zinc-blende beryllium selenide [F-43m, #216], substitutional cobalt impurity at the beryllium site (CoBe), 1 in 16
functional: DFT-r2SCAN
total magnetic moment per cell: 2.999 μB
largest atomic spin magnetic moment: 2.390 μB

WLa2O6 [P21/c, #14], neutral lanthanum vacancy (VLa), 36-atom cell
functional: DFT-HSE06
remark: doubtful: two programs disagree under PBEsol
total magnetic moment per cell: 1 μB

FeVO4 [I-4m2], Cl substituting for O, 1 in 16
functional: rev-vdW-DF2
remark: doubtful
total magnetic moment per cell: 0.497 μB
largest atomic spin magnetic moment: 3.660 μB

potassium tin tribromide (KSnBr3) [Cmcm, #63], neutral tin antisite on the bromine site (SnBr) (next to 2 Sn), 30-atom cell
functional: DFT-r2SCAN
total magnetic moment per cell: 1 μB
largest atomic spin magnetic moment: 0.220 μB

PdRb2H6 [Fm-3m, #225], substitutional strontium impurity at the rubidium site (SrRb), 1 in 8
functional: DFT-HSE06
remark: doubtful
total magnetic moment per cell: 0.250 μB
largest atomic spin magnetic moment: 0.014 μB

BaZn2Si2O7 [Cmcm], Sb substituting for Si, 1 in 4
functional: DFT-r2SCAN
total magnetic moment per cell: 1 μB
largest atomic spin magnetic moment: 0.221 μB

KVS2O8 [R-3], F substituting for O (4-fold site), 1 in 32
functional: DFT-r2SCAN
total magnetic moment per cell: 9 μB
largest atomic spin magnetic moment: 1.916 μB

high-temperature tetragonal niobium oxyphosphate, substitutional tin impurity at the niobium site (SnNb), 1 in 4
functional: TASK
total magnetic moment per cell: 1 μB
largest atomic spin magnetic moment: 0.482 μB

GaIn5P6 [C222, #21], neutral phosphorus vacancy (VP) (next to 1 Ga and 3 In), 24-atom cell
functional: DFT (LDA)
remark: doubtful
total magnetic moment per cell: 0.364 μB
largest atomic spin magnetic moment: 0.080 μB

MgAu2O4 [C2/c], neutral Mg-on-Au antisite, 28-atom cell
functional: DFT-r2SCAN
total magnetic moment per cell: 0.950 μB
largest atomic spin magnetic moment: 0.090 μB

Rh2O3(II)-type alumina, substitutional tellurium impurity at the aluminum site (TeAl), 12.5% Te
functional: DFT-r2SCAN
total magnetic moment per cell: 1 μB
largest atomic spin magnetic moment: 0.214 μB

chalcopyrite copper aluminum disulfide [I-42d, #122], substitutional zirconium impurity at the aluminum site (ZrAl), 1 in 10
functional: PBEsol+SOC
total magnetic moment per cell: 0.997 μB
largest atomic spin magnetic moment: 0.575 μB
maximum absolute local orbital moment: 0.062 μB